polar orthorhombic (Pca21) Hf0.5Zr0.5O2 with Ca on 3.12% of the cation sites and compensating vacancies on 1.56% of the O sites, (111) film at -1% biaxial strain, one quasi-random Zr16Hf15CaO63 cell
functional: r2SCAN+rVV10
effective coordination number (ECN) of Ca: 5.9
average first-shell bond length of Ca: 2.289 Å
effective coordination number (ECN) of Hf: 6.7
average first-shell bond length of Hf: 2.122 Å
effective coordination number (ECN) of Zr: 6.7
average first-shell bond length of Zr: 2.137 Å

Ca-substituted Pbca ZrO2 (antipolar orthorhombic), Ca/(all cations) = 3.12%, compensating O vacancy site fraction = 1.56%, polar-phase (001) in-plane lattice, ε∥ = +3%, this phase in its lowest-energy epitaxial orientation, single quasirandom Zr31CaO63 supercell
functional: r2SCAN+rVV10
effective coordination number (ECN) of Ca: 6.0
average first-shell bond length of Ca: 2.343 Å
effective coordination number (ECN) of Zr: 6.6
average first-shell bond length of Zr: 2.163 Å
effective coordination number (ECN) of O: 3.4
average first-shell bond length of O: 2.163 Å